{"compound": "reaction AlH2(N(CH3)2)* → AlH(N(CH3)2)* + H* on Al-terminated D023-ZrAl3(110)", "method": "harmonic transition-state theory on optB88-vdW//rev-vdW-DF2", "remark": "the same calculation in rev-vdW-DF2 missed its lab check on barriers", "log10 of the forward rate constant in s⁻¹ at 200 °C": 10.8, "log10 of the forward rate constant in s⁻¹ at 300 °C": 11.3, "log10 of the forward rate constant in s⁻¹ at 400 °C": 11.7, "log10(k_rev/s⁻¹) at 300 °C, per site at unit coverages": 12.1, "log10 of the fraction of gas-phase collisions with the surface that lead to reaction at 300 °C": 0.0}
{"compound": "reaction Ru(CH2CHCHCH2)(PhEt)* → Ru(PhEt)* + CH2CHCHCH2* on Ru(0001) precovered with 7.5 O per nm²", "system": "1.59 nm² cell, PhEt: ethylbenzene", "method": "harmonic transition-state theory on r2SCAN+rVV10//rev-vdW-DF2", "remark": "the same calculation in rev-vdW-DF2 missed its lab check on clean surfaces' barriers; an adsorbate's ring lies on the surface, and has nearly left its metal; an adsorbed state may be short-lived; the barrier may be far too high, as the path may not begin at the reactant's lowest pose; DFT didn't follow the whole path; the saddle is mainly another motion than the bond's breaking; may be too fast, as any rise to the separated fragments isn't counted", "log10 of the forward rate constant in s⁻¹ at 200 °C": -11.0, "log10 of the forward rate constant in s⁻¹ at 300 °C": -6.4, "log10 of the forward rate constant in s⁻¹ at 400 °C": -3.2}
{"compound": "formation of Rh(CH₂CHCH₂)(CO)* and CO* from Rh(CH₂CHCH₂)(CO)₂* on the Al/Rh-terminated (110) facet of RhAl already carrying 15.8 Rh adatoms per nm²", "system": "surface cell area 1.01 nm²", "method": "harmonic transition-state theory on r2SCAN+rVV10//rev-vdW-DF2", "remark": "the same calculation in rev-vdW-DF2 missed its lab check on clean surfaces' barriers; it may split as it lands; may be too fast, as any rise to the separated fragments isn't counted", "log10 of the forward rate constant in s⁻¹ at 200 °C": 11.7, "log10 of the forward rate constant in s⁻¹ at 300 °C": 12.0, "log10 of the forward rate constant in s⁻¹ at 400 °C": 12.2}
{"compound": "decomposition of surface-bound BH₂OC(CH₃)(CHC(CH₃)(O)) to adsorbed acetylacetonate and adsorbed BH₂ on rhodium (100)", "system": "acac: acetylacetonate", "method": "harmonic transition-state theory on r2SCAN+rVV10//rev-vdW-DF2", "remark": "the same calculation in rev-vdW-DF2 missed its lab check on barriers; a lower, chelated state may have been missed; further bonds break past the saddle", "log10 of the forward rate constant in s⁻¹ at 200 °C": 5.1, "log10 of the forward rate constant in s⁻¹ at 300 °C": 6.5, "log10 of the forward rate constant in s⁻¹ at 400 °C": 7.5}
{"compound": "reaction Pt(MeCp)* → Pt(cyclo[C(CH2)CHCHCHCH])* + H* on Pt(111)", "method": "harmonic transition-state theory on RPBE//rev-vdW-DF2", "remark": "the barrier may be too low, as DFT didn't follow the whole path", "log10 of the forward rate constant in s⁻¹ at 200 °C": 3.6, "log10 of the forward rate constant in s⁻¹ at 300 °C": 5.2, "log10 of the forward rate constant in s⁻¹ at 400 °C": 6.2}
{"compound": "reaction MoH2(EtCp)2* → MoH2(EtCp)* + (EtCp)* on Mo(110)", "method": "harmonic transition-state theory on rev-vdW-DF2", "remark": "this method missed its lab check on barriers; an adsorbate's ring lies on the surface, and has nearly left its metal; it probably has a faster way to split", "log10 of the forward rate constant in s⁻¹ at 200 °C": 8.8, "log10 of the forward rate constant in s⁻¹ at 300 °C": 9.5, "log10 of the forward rate constant in s⁻¹ at 400 °C": 10.0}
{"compound": "bond scission in MoO₂* giving MoO* + O* on Si-terminated tetragonal MoSi₂(112) after adsorption of an additional 16.9 Si atoms nm⁻²", "system": "surface cell area 1.24 nm²", "method": "harmonic transition-state theory on r2SCAN+rVV10//rev-vdW-DF2", "remark": "the same calculation in rev-vdW-DF2 missed its lab check on clean surfaces' barriers; the surface itself rearranges; the layer rearranges into a lower form than its reference; the layer has a lower arrangement that the search missed; the barrier may be far too high, as the path may not begin at the reactant's lowest pose; the saddle has no imaginary mode on a rigid slab; counts from the reactant's rearranged layer", "log10 of the forward rate constant in s⁻¹ at 200 °C": 8.2, "log10 of the forward rate constant in s⁻¹ at 300 °C": 8.9, "log10 of the forward rate constant in s⁻¹ at 400 °C": 9.5, "log10(k_rev/s⁻¹) at 300 °C, per site at unit coverages": 7.6}
{"compound": "reaction Ti(N(CH3)2)2Cl2* → Ti(N(CH3)2)2Cl* + Cl* on Al-terminated Al3Ti(110) precovered with 17.1 H per nm²", "system": "surface cell area 1.4 nm²", "method": "harmonic transition-state theory on optB88-vdW//rev-vdW-DF2", "remark": "the same calculation in rev-vdW-DF2 missed its lab check on clean surfaces' barriers; the layer rearranges into a higher form than its reference, and a lower one may exist; the barrier may be far too high, as the path may not begin at the reactant's lowest pose; the search may have missed a lower arrangement of the layer; may be too fast, as any rise to the separated fragments isn't counted", "log10 of the forward rate constant in s⁻¹ at 200 °C": 8.3, "log10 of the forward rate constant in s⁻¹ at 300 °C": 9.3, "log10 of the forward rate constant in s⁻¹ at 400 °C": 10.1}
{"compound": "the reaction SiN(CH3)2* → N(CH3)2* + Si* on Si/Ti-terminated Ti5Si3(0001)", "method": "harmonic transition-state theory on rev-vdW-DF2", "remark": "this method missed its lab check on barriers; the program warned about an electronic state", "log10 of the forward rate constant in s⁻¹ at 200 °C": 3.7, "log10 of the forward rate constant in s⁻¹ at 300 °C": 5.4, "log10 of the forward rate constant in s⁻¹ at 400 °C": 6.6, "log10(k_rev/s⁻¹) at 300 °C, per site at unit coverages": 2.9}
{"compound": "elementary step Mo(NH₃)Br* → MoBr* + NH₃* on the Mo/N termination of β-Mo₂N(001)", "method": "harmonic transition-state theory on r2SCAN+rVV10//rev-vdW-DF2", "remark": "the same calculation in rev-vdW-DF2 missed its lab check on barriers", "log10 of the forward rate constant in s⁻¹ at 200 °C": 5.8, "log10 of the forward rate constant in s⁻¹ at 300 °C": 6.9, "log10 of the forward rate constant in s⁻¹ at 400 °C": 7.7}
{"compound": "H transfer from adsorbed CH₃C(CH₃)N to the Ni/Si-terminated NiSi(010) surface (unit cell with b < a < c) to give CH₃C(CH₂)N* and H*", "method": "harmonic transition-state theory on rev-vdW-DF2", "remark": "this method missed its lab check on barriers", "log10 of the forward rate constant in s⁻¹ at 200 °C": 5.1, "log10 of the forward rate constant in s⁻¹ at 300 °C": 6.3, "log10 of the forward rate constant in s⁻¹ at 400 °C": 7.1, "log10(k_rev/s⁻¹) at 300 °C, per site at unit coverages": 5.8}
{"compound": "bond-breaking step that turns adsorbed CH₃CH(CH₂)CH₃ into adsorbed CH₃C(CH₂)CH₃ plus hydrogen adatom on Al/Ru-terminated RuAl(110)", "method": "harmonic transition-state theory on rev-vdW-DF2", "remark": "this method missed its lab check on barriers", "log10 of the forward rate constant in s⁻¹ at 200 °C": 13.0, "log10 of the forward rate constant in s⁻¹ at 300 °C": 13.0, "log10 of the forward rate constant in s⁻¹ at 400 °C": 13.1, "log10(k_rev/s⁻¹) at 300 °C, per site at unit coverages": 8.3}
{"compound": "reaction Ni(acac)2* → Ni(acac)* + acac* on Al/Ni-terminated NiAl(110) precovered with 1.8 CH3CH(CH2)CH3 per nm²", "system": "1.64 nm² cell, acac: acetylacetonate", "method": "harmonic transition-state theory on rev-vdW-DF2", "remark": "this method missed its lab check on clean surfaces' barriers; the barrier may be far too high, as the top wasn't joined to the reactant; no saddle, as the path falls straight to the products; may be too fast, as any rise to the separated fragments isn't counted", "log10 of the forward rate constant in s⁻¹ at 200 °C": 8.2, "log10 of the forward rate constant in s⁻¹ at 300 °C": 8.9, "log10 of the forward rate constant in s⁻¹ at 400 °C": 9.4, "base-10 logarithm of the reaction probability per incident gas molecule at 300 °C, if not blocked by the layer": 0.0}
{"compound": "reaction NiCp(NO)* → Ni(NO)* + (Cp)* on Si-terminated NiSi2(111) precovered with 7.8 Cl per nm²", "system": "surface cell area 1.15 nm²", "method": "harmonic transition-state theory on RPBE//rev-vdW-DF2", "remark": "an adsorbed state may be short-lived; the surface itself rearranges; the layer rearranges into a higher form than its reference, and a lower one may exist; only an estimate, as no saddle converged; may be too fast, as any rise to the separated fragments isn't counted; the reactant is unbound in this method, so this means little", "log10 of the forward rate constant in s⁻¹ at 200 °C": -21.9, "log10 of the forward rate constant in s⁻¹ at 300 °C": -16.4, "log10 of the forward rate constant in s⁻¹ at 400 °C": -12.5}
{"compound": "the reaction Ti(N(CH3)2)2Cl2* → Ti(CH3NCH2)(N(CH3)2)Cl2* + H* on Al-terminated γ-TiAl(110) precovered with 17.5 Al per nm²", "system": "1.37 nm² cell", "method": "harmonic transition-state theory on rev-vdW-DF2", "remark": "this method missed its lab check on clean surfaces' barriers; the barrier may be too high, as the path starts above the reactants' lowest state; the barrier may be too low, as DFT didn't follow the whole path; may be too fast, as any rise to the separated fragments isn't counted", "log10 of the forward rate constant in s⁻¹ at 200 °C": 6.1, "log10 of the forward rate constant in s⁻¹ at 300 °C": 7.3, "log10 of the forward rate constant in s⁻¹ at 400 °C": 8.2, "log10 of the fraction of gas-phase collisions with the surface that lead to reaction at 300 °C": -1.0}
{"compound": "reaction Al(CH3)* → Al* + CH3* on Al/Ir-terminated IrAl(110) precovered with 9.8 Al per nm²", "system": "surface cell area 1.02 nm²", "method": "harmonic transition-state theory on r2SCAN+rVV10//rev-vdW-DF2", "remark": "the same calculation in rev-vdW-DF2 missed its lab check on clean surfaces' barriers; an adsorbed state may be short-lived; the search may have missed a lower arrangement of the layer", "log10 of the forward rate constant in s⁻¹ at 200 °C": 8.9, "log10 of the forward rate constant in s⁻¹ at 300 °C": 9.5, "log10 of the forward rate constant in s⁻¹ at 400 °C": 10.0}
{"compound": "bond-breaking step that turns adsorbed HfHNF into adsorbed HfHN plus fluorine adatom on Hf/N-terminated HfN(100)", "method": "harmonic transition-state theory on optB88-vdW//rev-vdW-DF2", "remark": "the same calculation in rev-vdW-DF2 missed its lab check on barriers", "log10 of the forward rate constant in s⁻¹ at 200 °C": 0.7, "log10 of the forward rate constant in s⁻¹ at 300 °C": 2.8, "log10 of the forward rate constant in s⁻¹ at 400 °C": 4.3, "log10(k_rev/s⁻¹) at 300 °C, per site at unit coverages": 6.1}
{"compound": "WOF₄* + Si(CH₃)₃* → WOF₃* + SiF(CH₃)₃* on W(110)", "method": "harmonic transition-state theory on rev-vdW-DF2", "remark": "this method missed its lab check on barriers; the path may rise further; a lower minimum lies just before the saddle; only an estimate, as no saddle converged; further bonds break past the saddle", "log10(k_f/s⁻¹) at 200 °C, per site at unit coverages": 1.0, "log10(k_f/s⁻¹) at 300 °C, per site at unit coverages": 3.1, "log10(k_f/s⁻¹) at 400 °C, per site at unit coverages": 4.5}
{"compound": "SiH₂Br₂* → SiH₂Br* + Br* on Si-terminated HfSi(210) (b < c < a)", "method": "harmonic transition-state theory on optB88-vdW//rev-vdW-DF2", "remark": "the same calculation in rev-vdW-DF2 missed its lab check on barriers; it probably has a faster way to split", "log10 of the forward rate constant in s⁻¹ at 200 °C": 9.6, "log10 of the forward rate constant in s⁻¹ at 300 °C": 10.1, "log10 of the forward rate constant in s⁻¹ at 400 °C": 10.4, "log10(k_rev/s⁻¹) at 300 °C, per site at unit coverages": 4.7, "log10 of the fraction of gas-phase collisions with the surface that lead to reaction at 300 °C": 0.0}
{"compound": "the reaction TaCp2* → Ta(Cp)* + (Cp)* on N-terminated ε-TaN(10-11)", "method": "harmonic transition-state theory on optB88-vdW//rev-vdW-DF2", "remark": "the same calculation in rev-vdW-DF2 missed its lab check on barriers; only an estimate, as no saddle converged", "log10 of the forward rate constant in s⁻¹ at 200 °C": 3.8, "log10 of the forward rate constant in s⁻¹ at 300 °C": 5.4, "log10 of the forward rate constant in s⁻¹ at 400 °C": 6.6, "log10(k_rev/s⁻¹) at 300 °C, per site at unit coverages": 1.8}
{"compound": "reaction ScCp2Cl* → ScCpCl* + (Cp)* on Sc/Si-terminated ScSi(010) (axes c < a < b)", "method": "harmonic transition-state theory on RPBE//rev-vdW-DF2", "remark": "DFT didn't follow the whole path", "log10 of the forward rate constant in s⁻¹ at 200 °C": 10.9, "log10 of the forward rate constant in s⁻¹ at 300 °C": 11.4, "log10 of the forward rate constant in s⁻¹ at 400 °C": 11.7, "log10(k_rev/s⁻¹) at 300 °C, per site at unit coverages": 8.2, "log10 of the fraction of gas-phase collisions with the surface that lead to reaction at 300 °C": -1.5}
{"compound": "N₂H₄* → 2 NH₂* on Cp-precovered Ir(211) (1.6 Cp/nm²)", "system": "surface cell area 1.82 nm²", "method": "harmonic transition-state theory on rev-vdW-DF2", "remark": "this method missed its lab check on clean surfaces' barriers", "log10 of the forward rate constant in s⁻¹ at 200 °C": 12.0, "log10 of the forward rate constant in s⁻¹ at 300 °C": 12.3, "log10 of the forward rate constant in s⁻¹ at 400 °C": 12.5, "log10(k_rev/s⁻¹) at 300 °C, per site at unit coverages": -10.2}
{"compound": "Co(CO)(NO)* fragmentation step giving Co(NO)* + CO* on a CoAl(110) slab with an Al/Co mixed termination", "method": "harmonic transition-state theory on r2SCAN+rVV10//rev-vdW-DF2", "remark": "the same calculation in rev-vdW-DF2 missed its lab check on barriers; a ligand is bound by another atom than usual; the energy of spin polarization is rev-vdW-DF2's; the slab's lower magnetic state isn't used", "log10 of the forward rate constant in s⁻¹ at 200 °C": 9.0, "log10 of the forward rate constant in s⁻¹ at 300 °C": 9.9, "log10 of the forward rate constant in s⁻¹ at 400 °C": 10.6}
{"compound": "reaction ZrCpCl3* → ZrCpCl2* + Cl* on Si-terminated ZrSi2(021) (axes c < a < b)", "method": "harmonic transition-state theory on rev-vdW-DF2", "remark": "this method missed its lab check on barriers; the barrier may be too low, as DFT didn't follow the whole path", "log10 of the forward rate constant in s⁻¹ at 200 °C": 11.3, "log10 of the forward rate constant in s⁻¹ at 300 °C": 11.6, "log10 of the forward rate constant in s⁻¹ at 400 °C": 11.7, "log10(k_rev/s⁻¹) at 300 °C, per site at unit coverages": 3.0, "log10 of the fraction of gas-phase collisions with the surface that lead to reaction at 300 °C": 0.0}